- Ag6V2O7 [P2/c]: PBE+U unit-cell parameter a 8.344 Å, unit cell dimension b 5.287 Å, c-axis lattice parameter 11.99 Å, β angle of the conventional unit cell 116.1 °
- LiHfZr2 [Pmm2], at 6 GPa: PBEsol unit-cell parameter a 2.966 Å, unit cell dimension b 4.925 Å, c-axis lattice parameter 5.318 Å, theoretical density 7.864 g/cm3, average nearest-neighbor distance 2.966 Å